crystal; space group; system; theory; remark; result
tetragonal RuRh2Pt; I-4m2, No. 119; -; DFT-PBEsol; -; elastic-constant Debye temperature TD 475.1 K
orthorhombic CaCuPtO4; Imma, No. 74; chlorine incorporated on the oxygen sublattice (4-fold site), site fraction 1/16; v2-sregTM; -; computed ε(lowest unoccupied) − ε(highest occupied) 0.000 eV
monoclinic Al2B4N5As; Cm, No. 8; -; hybrid DFT (HSE06); -; "computed largest energy gap near the Fermi level 0.617 eV; computed ε(lowest unoccupied) − ε(highest occupied) 0.617 eV"
VCrPt6; P4/mmm; -; DFT-PBEsol; -; "electronic density of states near the Fermi level (within about 0.4 eV) 0.981 states/eV per atom; spin polarization near EF 55.87 %; maximum local spin moment 2.972 μB"
orthorhombic SrAg2GeS4; I222, No. 23; -; evGW0@r²SCAN; -; "energy at which optical absorption first reaches 10 per micrometre 3.446 eV; power reflection coefficient at 589 nm 19.35 %; RI at 589 nm 2.570; extinction coefficient κ (λ = 589 nm) 0.009; RI at 193 nm 2.644; extinction coefficient κ (λ = 193 nm) 1.449"
(11-20)-oriented trigonal Ca2MgS3 surface; P-3m1, No. 164; thickness t = 9.7 Å; DFT-PBEsol; -; ionization potential (IP) 4.49 eV
V2Mo13; P-1; (010) surface, 12.7 Å film; BLYP; -; E_vac − EF 3.37 eV
orthorhombic Ba3SrPBr5; Imm2, No. 44; -; MACE-MPA-0+D3(BJ) (machine-learned potential); -; average volume per atom 36.7 Å^3/atom
hexagonal Mg5Au3; P63/mcm, No. 193; cadmium incorporated on the magnesium sublattice (8-fold site), site fraction 1/20; DFT-PBEsol; doubtful; electronic density of states near the Fermi level (within about 0.4 eV) 0.326 states/eV per atom
orthorhombic Hf5ZrC3N3; Amm2, No. 38; -; DFT-PBEsol; -; formation energy -1.50 eV/atom
orthorhombic Ru3Co3Ge2Si4; Amm2, No. 38; neutral antisite cobalt on the ruthenium sublattice (next to 4 Co, 2 Ge, 2 Ru and 6 Si), 36-site supercell; DFT-PBEsol; -; "electronic density of states near the Fermi level (within about 0.4 eV) 0.566 states/eV per atom; spin polarization near EF -1.66 %; total spin magnetic moment of the cell 6.068 μB; maximum local spin moment 0.644 μB"
rhombohedral MnNiSTe; R3m, No. 160; neutral antisite manganese on the tellurium sublattice, 28-site supercell; r²SCAN+rVV10; doubtful; "electronic density of states near the Fermi level (within about 0.4 eV) 0.433 states/eV per atom; spin polarization near EF 47.24 %; total spin magnetic moment of the cell 30.03 μB; maximum local spin moment 4.405 μB"
orthorhombic MgZr3; Pmmn, No. 59; -; MS-B86bl; -; formation energy 0.04 eV/atom
(100)-oriented tetragonal AgCu2Al2 surface; P4/mbm, No. 127; thickness t = 3.6 Å; DFT (LDA); -; E_vac − EF 4.20 eV
tetragonal Rh4InSn6; I-42m, No. 121; -; HISS; -; electronic density of states near the Fermi level (within about 0.4 eV) 0.286 states/eV per atom
rhombohedral Fe5Co3; R-3m, No. 166; ruthenium incorporated on the iron sublattice (next to 5 Co and 3 Fe), site fraction 1/20; r²SCAN+rVV10; -; "electronic density of states near the Fermi level (within about 0.4 eV) 0.327 states/eV per atom; spin polarization near EF -13.24 %; total spin magnetic moment of the cell 75.75 μB; maximum local spin moment 3.026 μB"
(110)-oriented orthorhombic Rb2PdF3Br surface; Amm2, No. 38; thickness t = 3.6 Å; DFT-PBEsol; doubtful: the cells may differ in a second way, such as a distortion that only some of them made, so their differences needn't come from the stated change; electron affinity χ 3.03 eV
NbWSnS6; Cm; sheet, 1 layer; HSE06+D3(BJ); -; electronic density of states near the Fermi level (within about 0.2 eV) 0.283 states/eV per atom
cubic MoCoGa; F-43m, No. 216; -; MACE-MPA-0 (machine-learned potential); -; "Hill shear modulus 63.56 GPa; E_Hill 171.3 GPa; C11 281.7 GPa; C12 140.0 GPa; C44 59.13 GPa; νH 0.347"
Ti3C; Immm; (100) surface, 9.1 Å film; DFT-PBEsol; -; surface energy 2.75 J m⁻²
tetragonal B2CS; I-42d, No. 122; -; r²SCAN+rVV10; -; formation energy -0.30 eV/atom
tetragonal NbRu2Cu; P4/mmm, No. 123; neutral antisite copper on the niobium sublattice, 32-site supercell; BEEF-vdW; -; electronic density of states near the Fermi level (within about 0.4 eV) 1.046 states/eV per atom
orthorhombic Ga6PAs3Sb2; C222, No. 21; neutral oxygen at an interstitial site, supercell size: 24 atoms, reference: pure elements; DFT (LDA); doubtful: it includes the strain energy of another functional's geometry; E_form -2.03 eV
tetragonal PtPdSn4; P4/mmm, No. 123; gold incorporated on the platinum sublattice, site fraction 1/4; OFR2; -; electronic density of states near the Fermi level (within about 0.4 eV) 0.394 states/eV per atom
trigonal diplatinum silicide; P31m, No. 157; chromium incorporated on the platinum sublattice (4-fold site), site fraction 1/18; DFT-PBEsol; -; "lattice constant a 6.468 Å; length of lattice vector c 3.552 Å; mean dopant–neighbour distance over the 4 closest atoms 2.471 Å; volume change per atom -0.128 %"
hexagonal Cr4AuGaC2; P-6m2, No. 187; neutral antisite gallium on the chromium sublattice (site 1 of 2), supercell size: 32 atoms, reference: pure elements; DFT-PBEsol; doubtful; E_form 2.16 eV
Hf2TiS2Se4; P-3m1; -; r²SCAN+D3(BJ); doubtful: the average over energy may be far from the value at the Fermi level itself, and can even change the other way; electronic density of states near the Fermi level (within about 0.4 eV) 0.212 states/eV per atom
(10-10)-oriented rhombohedral CsInBr3 surface; R-3, No. 148; thickness t = 4.7 Å; HISS; -; computed smallest valence-to-conduction band gap at the same k-point 2.977 eV
monoclinic Ni2AgSn4; C2/m, No. 12; -; DFT (r2SCAN); -; average volume per atom 19.9 Å^3/atom
(001)-oriented body-centered tetragonal elemental gallium surface; -; thickness t = 11.2 Å; PBEsol+D3; doubtful; electronic density of states near the Fermi level (within about 0.2 eV) 0.319 states/eV per atom
monoclinic ordered CaZn0.5Cd0.5As0.5P0.5; Pm, No. 6; -; DFT (r2SCAN); -; average volume per atom 23.6 Å^3/atom
hexagonal Ti10Al3Sb3; P-62m, No. 189; cadmium incorporated on the antimony sublattice, site fraction 1/6; DFT (r2SCAN); -; "lattice constant a 7.863 Å; length of lattice vector c 5.313 Å; mean dopant–neighbour distance over the 11 closest atoms 2.862 Å; volume change per atom -0.002 %"